According to PET-OMAD-S (machine-learned potential), AgLi₃ (Fm-3m) (remark: doubtful: the cell and its end members may not have kept one structure) has a ΔH_mix from the Im-3m end members Li and Ag of -133.4 meV/atom.